r²SCAN with HSE06 band edges predicts that interstitial H in BeTe in F-43m (in the growth that favours it most) has a formation energy with Fermi level in mid gap of 2.01 eV.

r²SCAN with HSE06 band edges predicts that interstitial Se in ZnBe2Se3 in Cc (in the growth that favours it most) (remark: further charges may be stable) has a formation energy with Fermi level at valence band top (charge +2) of 2.56 eV, a formation energy with Fermi level at valence band top (charge +1) of 2.94 eV, a formation energy with Fermi level at valence band top (charge 0) of 3.42 eV and a formation energy with Fermi level at valence band top (charge -2) of 8.87 eV.